Calculated properties

Q: What does rSCAN give for Ti₂MnIn in Cmmm, No. 65?
A: The theoretical energy band gap is 0.00 eV.

Q: What does r2SCAN give for LaTi₂Ga₄ in I4/mmm, No. 139?
A: The theoretical energy band gap is 0.00 eV.

Task: estimate the HISS result for GaAl₃N₃P in Cm, No. 8.
Answer: theoretical energy band gap 1.24 eV

Task: estimate the r²SCAN+SOC result for ZrCu2Hg in Fm-3m.
Answer: theoretical energy band gap 0.00 eV

Task: estimate the HSE06 result for Sc₂Ti₄C₃ in C2/m, No. 12.
Answer: theoretical energy band gap 0.00 eV

Q: What does WC give for BaSbO₂Cl in Cmcm, No. 63?
A: The theoretical energy band gap is 2.85 eV.

Q: What does HSE06 give for Ca2IrZnC in P4/mmm?
A: The theoretical energy band gap is 0.00 eV.

Q: What does HSE06 give for Ca3Al2O6 in I4/mmm (at 6 GPa)?
A: The theoretical energy band gap is 4.40 eV.

Q: What does B1WC give for Cd2Hg3Zn3S8 in P3m1?
A: The theoretical energy band gap is 1.23 eV.

Q: What does HSE03 give for SrAu₂In₅ in C2/m, No. 12?
A: The theoretical energy band gap is 0.00 eV.

Task: estimate the revPBE0+SOC result for Sn₇STe₆ in R-3m, No. 166 (remark: doubtful: the gap is so narrow that the bands may be crossed or inverted).
Answer: theoretical energy band gap 0.12 eV

Q: What does HSE06 give for PbCl₂ in P2₁/m, No. 11 (+1.5% equibiaxial strain in (100), other strain components zero)?
A: The theoretical energy band gap is 4.37 eV.
In the lab, unstrained PbCl2 (orthorhombic, Pnma) shows a band gap of 4.86 eV (5 K, from n=1 and n=2 excitons, assumed hydrogenic, exciton series).